First-principles data

Task: estimate the PBEsol ΔSCF on r2SCAN+rVV10 geometries result for a surface Al atom (bonded to 5 O, and to O of the adsorbate; 0.9 Å below the adsorbate-free surface's top heavy atom) beside the adsorbed product of the step OH* + CF3COOH → O2CCF3* + H2O on hydroxyl-terminated α-Al2O3(0001) at a bridging OH coverage of 15.3 nm⁻² (coverage 0.73 per nm²) (remark: its lab check passed, but had no case like this; its calibration, in a metal, may not carry over; the product may have lower forms).
Answer: EB(Al 2p3/2) (adsorbate-free surface E_vac = 0, calibrated to one experimental line) 77.53 eV

Task: estimate the r2SCAN ΔSCF on r2SCAN+rVV10 geometries result for a surface Al atom (bonded to 6 Ru and 3 Al, and to Cl of the adsorbate; level with the adsorbate-free surface's top heavy atom) beside reacted AlCl3 (split into AlCl2 (on Ru) and Cl (on Al and Ru)) on bare RuAl(110) surface (coverage 1.00 per nm²) (remark: its lab check passed, but had no case like this; its calibration, in a metal, may not carry over; other products may be lower).
Answer: Al 2p3/2 core-level binding energy relative to EF (calibrated against one experimental peak) 72.47 eV

Q: What does PBEsol ΔSCF on r2SCAN+rVV10 geometries give for a surface Al atom (bonded to 9 Al, and to O of the adsorbate; 0.2 Å above the adsorbate-free surface's top heavy atom; one of 3 alike) beside intact adsorbed O3 on bare Al(111) (coverage 0.91 per nm²) (remark: its lab check passed, but had no case like this; at best metastable, as a reacted form is lower)?
A: The Al 2p3/2 core-level binding energy relative to EF (calibrated against one experimental peak) is 72.82 eV and the Al 2p3/2 relative binding energy (substrate line set to zero) is 0.18 eV.

Q: What does PBEsol ΔSCF on r2SCAN+rVV10 geometries give for a surface Al atom (bonded to 3 N, and to Cl of the adsorbate; level with the adsorbate-free surface's top heavy atom) beside intact adsorbed MoO2Cl2 on bare AlN(10-10) surface (coverage 1.08 per nm²) (remark: its lab check passed, but had no case like this; partly dissociated, with a bond stretched by over 18%; its calibration, in a metal, may not carry over; at best metastable, as a reacted form is lower)?
A: The EB(Al 2p3/2) (adsorbate-free surface E_vac = 0, calibrated to one experimental line) is 78.66 eV.

Q: What does RPBE ΔSCF on r2SCAN+rVV10 geometries give for a surface Al atom (bonded to 6 Ni and 2 Al, and to O of the adsorbate; 0.2 Å above the adsorbate-free surface's top heavy atom) beside intact adsorbed hexafluoroacetylacetone (enol) on bare NiAl(110) surface (coverage 1.08 per nm²) (remark: its lab check passed, but had no case like this; its calibration, in a metal, may not carry over)?
A: The Al 2p3/2 core-level binding energy relative to EF (calibrated against one experimental peak) is 72.90 eV.